## gas-phase electron-impact dissociative ionization e + SnClBr → SnBr⁺ + Cl + 2e
B2GP-PLYP-D3(BJ)//ωB97X-D3(BJ) results
remark: not checked against measurements
thermochemical threshold energy at 0 K: 10.91 eV

## gas-phase dissociative electron attachment e⁻ + InH(OMe) → InH + OCH3⁻
B2GP-PLYP-D3(BJ)//ωB97X-D3(BJ) results
remark: not checked against measurements
thermochemical threshold energy at 0 K: 0.33 eV

## the gas-phase ion-pair formation e⁻ + GaMe(NMe2) → Ga(NMe2)⁺ + CH3⁻ + e⁻
B2GP-PLYP-D3(BJ)//ωB97X-D3(BJ) results
remark: not checked against measurements
thermochemical threshold energy at 0 K: 8.54 eV

## the gas-phase dissociative ionization e⁻ + HCOF → FCO⁺ + H + 2 e⁻
ωB97M-V//ωB97X-D3(BJ) results
remark: not checked against measurements
thermochemical threshold energy at 0 K: 13.62 eV

## the gas-phase dissociative ionization e⁻ + HfF4(NHMe2) → HfF4⁺ + HNMe2 + 2 e⁻
B2GP-PLYP-D3(BJ)//ωB97X-D3(BJ) results
remark: not checked against measurements
thermochemical threshold energy at 0 K: 15.53 eV

## gas-phase ion-pair formation e⁻ + RuCp2 → RuCp⁺ + Cp⁻ + e⁻
PBE0-D3(BJ)//ωB97X-D3(BJ) results
remark: not checked against measurements
thermochemical threshold energy at 0 K: 9.85 eV

## O⁻ formation from gaseous RhO2 by electron-induced ion-pair dissociation, leaving RhO⁺
ωB97M-V//ωB97X-D3(BJ) results
remark: not checked against measurements; unsure, as CCSD(T) disagrees
thermochemical threshold energy at 0 K: 10.86 eV

## the gas-phase dissociative ionization e⁻ + Zn(OSiH3) → Zn⁺ + SiH3O + 2 e⁻
r2SCAN-D4//ωB97X-D3(BJ) results
remark: not checked against measurements
thermochemical threshold energy at 0 K: 11.53 eV

## gas-phase ion-pair formation e⁻ + PH(NMe2) → P(NMe2)⁺ + H⁻ + e⁻
PBE0-D3(BJ)//ωB97X-D3(BJ) results
remark: not checked against measurements
thermochemical threshold energy at 0 K: 9.42 eV

## gas-phase dissociative electron attachment e⁻ + Ru(allyl)Br → RuBr + allyl⁻
CCSD(T)//ωB97X-D3(BJ) results
remark: not checked against measurements
thermochemical threshold energy at 0 K: 2.79 eV

## the gas-phase dissociative ionization e⁻ + AsO2Br → AsOBr⁺ + O + 2 e⁻
PBE0-D3(BJ)//ωB97X-D3(BJ) results
remark: not checked against measurements
thermochemical threshold energy at 0 K: 13.12 eV

## dissociative electron attachment to gas-phase BF2Br yielding BFBr⁻ + F
PBE0-D3(BJ)//ωB97X-D3(BJ) results
remark: not checked against measurements
thermochemical threshold energy at 0 K: 5.55 eV

## gas-phase dissociative ionization e⁻ + Ir(Me-amd)(C2H4) → Ir(Me-amd) + C2H4⁺ + 2 e⁻, Me-amd: N,N'-dimethylacetamidinato
r2SCAN-D4//ωB97X-D3(BJ) results
remark: not checked against measurements
thermochemical threshold energy at 0 K: 12.93 eV

## electron-induced dipolar dissociation of gaseous SiF(NCO) into SiF⁺ and NCO⁻
r2SCAN-D4//ωB97X-D3(BJ) results
remark: not checked against measurements
thermochemical threshold energy at 0 K: 9.05 eV

## neutral loss of O2CH on electron ionization of gaseous ZnCl(O2CH) (products: ZnCl⁺ + O2CH + 2 e⁻)
CCSD(T)//ωB97X-D3(BJ) results
remark: not checked against measurements
thermochemical threshold energy at 0 K: 13.61 eV

## the gas-phase ion-pair formation e⁻ + PH2(OiPr) → PH(OiPr)⁺ + H⁻ + e⁻
r2SCAN-D4//ωB97X-D3(BJ) results
remark: not checked against measurements
thermochemical threshold energy at 0 K: 10.13 eV